Compound & Symmetry & Method & Volume [Å³ per atom] \\
\hline
Sc2Pt8As & P4/mmm & OFR2 & 16 \\
Pd3Se2 & Cmcm & PET-OMat-S (machine-learned potential) & 18 \\